Simulation summary

Q: What does r2SCAN+rVV10 give for C3H18ClLaNO13P3 (Cc, monoclinic)?
A: The formation enthalpy is -1.29 eV/atom.

Q: What does r2SCAN+rVV10 give for C20H18O2 (P2_1/c, monoclinic)?
A: The average Bader volume per C atom is 10.6 Å^3, the average Bader volume per H atom is 6.5 Å^3 and the average Bader volume per O atom is 14.0 Å^3.